DFT results

We ran LAK on r²SCAN geometries on an In atom (bonded to 5 O; to 6 O without the defect; 2.58 Å from the defect) at an O vacancy (charge +2; the missing O was bonded to 1 In and 3 Zn; nearest metals Zn at 1.9 Å, Zn at 2.1 Å, In at 2.6 Å, Zn at 2.9 Å and Ga at 3.3 Å) in amorphous InGaZnO4 (cooled at 270 K/ps) (remark: such values missed their lab check, which had only other elements; a learned potential made the glass; includes a lasting rearrangement of the glass) and found that its quadrupole coupling C_Q of ¹¹⁵In is 183 MHz.